r²SCAN predicts that MgPdSi (P2₁/c, no. 14) has an ω_p of 3.81 eV, a v_F,rms of 5.95 ×10⁵ m/s, a ρλ of 21.3 ×10⁻¹⁶ Ω m², a plasma frequency along the direction where it is lowest of 3.59 eV, a largest principal value of ω_p of 4.20 eV and a ρλ product along the best axis of 17.6 ×10⁻¹⁶ Ω m².
r²SCAN predicts that MnFePd₄Ga₂ (P4/mmm, no. 123) has an ω_p of 5.94 eV, a v_F,rms of 7.00 ×10⁵ m/s, a ρλ of 11.0 ×10⁻¹⁶ Ω m², a plasma frequency along the direction where it is lowest of 5.58 eV, a largest principal value of ω_p of 6.11 eV and a ρλ product along the best axis of 10.9 ×10⁻¹⁶ Ω m².